Calculated properties

* CuInO3 [R3c]: r²SCAN+U cell volume per atom 10.8 Å3/atom
* CoIr7 [Fm-3m]: r²SCAN cell volume per atom 13.9 Å3/atom